Computed values

| Formula | Symmetry | Method | Band gap of a free layer in HSE06 [eV] |
|---|---|---|---|
| Bi₂Ge₂S₅ | P-3m1 | HSE | 1.20 |
| beta-As₂Te₃ | - | HSE | 0.98 |
| Ca₄Ag₄Bi₄Ge₄O₃H₃Se₁₄Cl | P-1 | the single-layer tool (HSE06, on r2SCAN+rVV10's structure) | 1.19 |
| SbAsTe₃ | R3m | HSE | 0.98 |